α-quartz GeO2, Hf replacing Ge adjacent to Si replacing Ge, charge +1, spin 1/2, about C1 symmetry, nucleus: Ge with 4 O at 1.73 to 1.74 Å, 4.4 Å from the atom with the most spin / r2SCAN on HSE06 geometries (remark: HSE06, which gave the structure, may spread the hole too far; the isotropic part lacks core polarization) / ⁷³Ge Fermi contact hyperfine interaction 2.44 MHz / anisotropic ⁷³Ge hyperfine coupling constant b (A∥ = a + 2b) -0.03 MHz